[r²SCAN] NbBAsO [P4/nmm, tetragonal]: formation energy = -0.3 eV per atom
[optB88-vdW] CuNiCo [P3m1, trigonal], at 4 GPa: computed band gap = 0.0 eV
[HSE06] BiSbO2Se [Cmmm, orthorhombic], -1.5% biaxial strain in the (001) plane: computed smallest direct gap = 1.622 eV
[SevenNet-l3i5 (machine-learned potential)] TiNbMo3Al3 [Pmm2], +3% shear strain between [100] and [001]: energy relative to the unstrained cell = 3.288 meV/atom, shear stress = 2.182 GPa